Calculated properties

Crystal  Space group  System  Functional  Remark  Result
WH  P$\bar{3}$m1  Ta substitutional on W, substituted fraction x = 1/18  WC  -  DOS near E$_{F}$ (about ±0.4 eV) 0.396 states/eV per atom
SnNiSb  R$\bar{3}$m  Pb substitutional on Sb, substituted fraction x = 1/8  LDA  doubtful: it includes the strain energy of another functional's geometry  substitutional energy 0.33 eV
Mo3Zn2N  P4132  O substituting for N, 1 in 4  r2SCAN  doubtful  substitutional energy -0.46 eV
Hf3TaC2N2  Cmmm  -  r2SCAN  -  DOS near E$_{F}$ (about ±0.4 eV) 0.268 states/eV per atom
Ge8SSe2Te5  Pm  Sb substituting for Ge (site 8 of 8), 1 in 16  HSE06  -  computed widest band gap in the vicinity of the Fermi level 0.515 eV; computed gap between the highest occupied and lowest unoccupied levels 0.000 eV
Hg$_{3}$Se$_{2}$Te(0 1 0) surface  Cc  13.3 Å thick  mBEEF  -  electron affinity 5.01 eV
AlAgBaH$_{6}$  F$\bar{4}$3m  neutral Al vacancy, 36-atom cell, μ$_{i}$ = μ$_{i}$(pure element)  vdW-DF  doubtful: it includes the strain energy of another functional's geometry  formation energy E$_{f}$ 3.23 eV
Si$_{4}$C(1 1 0) surface  I4$_{1}$/amd  9.9 Å thick  MACE-MPA-0 (machine-learned potential)  -  surface energy γ 1.10 J m-2
Sn$_{3}$Sr$_{2}$O$_{8}$  C2/m  -  N12  -  computed band gap 2.65 eV
Ba2TaN3  C2/c  As substituting for N (site 1 of 4), 1 in 12  HSE06  -  cell parameter a 6.562 Å; unit-cell edge length b 11.71 Å; length of lattice vector c 13.62 Å; ⟨d$_{NN}$⟩ (dopant site, 2-fold coordination) 2.466 Å; per-atom volume change ΔV/V$_{0}$ 7.742 %
In5P4Sb  Imm2  (100) surface, 8.5 Å film  MACE-MPA-0 (machine-learned potential)  -  surface energy γ 0.48 J m-2
Bi3SbTe6  P21/m  -  PBEsol  -  G$_{VRH}$ 8.81 GPa; Hill-averaged Young's modulus 23.95 GPa; VRH Poisson's ratio 0.359; aggregate compressional wave velocity V$_{P}$ 2.332 km/s; transverse sound velocity v$_{t}$ of the polycrystalline aggregate 1.094 km/s